Task: estimate the DFT-LDA result for a sheet of Ta2CSeTe (two monolayers in the same orientation, tellurium above tantalum) (remark: doubtful).
Answer: work function Φ 5.2 eV

Task: estimate the DFT (PBEsol) result for a sheet of SnGeTe2 (two layers, parallel, Sn over Te) (remark: doubtful).
Answer: work function Φ 4.7 eV

Q: What does r2SCAN+rVV10 give for a sheet of Mn2SSe2 (two monolayers stacked with a 180° twist, selenium above selenium)?
A: The work function Φ is 5.7 eV.

Task: estimate the r2SCAN+D3(BJ) result for a sheet of Ti2PSe2 (two monolayers in the same orientation, selenium above phosphorus).
Answer: work function Φ 5.4 eV